Calculated properties

w-Al0.75Sc0.25N:Ga with Ga at 33.3% of cation sites (0 GPa, Al20Ga16Sc12N48 quasirandom supercell, single configuration, one polar domain) was studied in DFT-LDA (remark: not checked against measurements), where its stress-form piezoelectric constant (e33) equals 1.97 C/m2, its stress-form piezoelectric constant (e31) equals -0.67 C/m2, its stress-form piezoelectric constant (e15) equals -0.31 C/m2 and its e31,f equals -1.67 C/m2.

the reaction NiHCl* → NiCl* + H* on Ni(111) was studied in harmonic transition-state theory on RPBE//rev-vdW-DF2, where its log10 k_fwd (s⁻¹) at 200 °C equals 10.9, its log10 k_fwd (s⁻¹) at 300 °C equals 11.3, its log10 k_fwd (s⁻¹) at 400 °C equals 11.6 and its log10 of the reverse reaction rate per site in s⁻¹ at unit coverages and 300 °C equals 12.5.

MoSi2-type Au2Al (I4/mmm) (r2SCAN structure) was studied in r2SCAN meta-GGA (remark: the lattice has imaginary phonons at 295 K in one or more functionals), where its G/A (ballistic) across (001) equals 0.585 ×10¹⁵ S/m², its G/A (ballistic) across (100) equals 0.726 ×10¹⁵ S/m², its G/A (ballistic) across (110) equals 0.730 ×10¹⁵ S/m², its G/A (ballistic) across (101) equals 0.704 ×10¹⁵ S/m² and its G/A (ballistic) across (111) equals 0.721 ×10¹⁵ S/m².

Within rev-vdW-DF2, Ti(N(CH3)2)2Cp(NH) adsorbed on N/Ti-terminated TiN(100) (remark: this method missed its lab check; some starts fell apart, so it may be short-lived) is found to have a reaction energy to form it from solid titanium and gaseous CH4, NH3 and H2 of 5.46 eV.